Simulation summary

According to r2SCAN, In3Rh2 (P-3m1, No. 164) has a shear modulus of 47 GPa and a Young's modulus of 126 GPa.

According to r2SCAN, CoNi3O6 (R-3, No. 148) has a shear modulus of 102 GPa and a Young's modulus of 267 GPa.

According to r2SCAN, Li2HfWO6 (Pc) has a shear modulus of 67 GPa and a Young's modulus of 163 GPa.

At the r2SCAN level, MoScGe (P-62m, No. 189) shows a shear modulus of 72 GPa and a Young's modulus of 184 GPa.

At the r2SCAN level, Hf4BaSe8 (R-3m, No. 166) shows a shear modulus of 23 GPa and a Young's modulus of 57 GPa.

At the PBEsol level, Pd3Ni8As4 (Fm-3m, No. 225) shows a shear modulus of 68 GPa and a Young's modulus of 183 GPa.

At the r2SCAN level, SrTi2Nb2O6 (P4/mmm) shows a shear modulus of 103 GPa and a Young's modulus of 264 GPa.

According to r2SCAN, Ga3Sr4Si (Pmm2, No. 25) has a shear modulus of 22 GPa and a Young's modulus of 55 GPa.